{"formula": "Li2BiPuO6", "sg": "R-3, No. 148", "xc": "r2SCAN", "E_f [eV per atom]": -2.07}